Simulation summary

r2SCAN meta-GGA gives the Σ5 (001) twist grain boundary in fcc Al (remark: not checked against measurements) a work of separation of 1.65 J/m². DFT (PBEsol) predicts that the Σ89 (994)[1-10] symmetric tilt grain boundary in bcc W (remark: not checked against measurements) has a work of separation of 4.96 J/m². r2SCAN meta-GGA predicts that the hcp Ru(0001) / 7 Cl atoms per nm² / hcp Ru(0001) junction (listed from the bottom up, close-packed rows parallel) (remark: this method missed its lab check; an idealized interface) has a work of separation (at the weakest cut) of 1.44 J/m². RPBE predicts that the Σ11 (332) [1-10] symmetric tilt boundary of face-centered cubic rhodium (remark: not checked against measurements) has a work of separation of 2.90 J/m². r2SCAN meta-GGA gives the Σ65 (740)[001] symmetric tilt grain boundary in fcc Cu (remark: not checked against measurements) a work of separation of 2.89 J/m².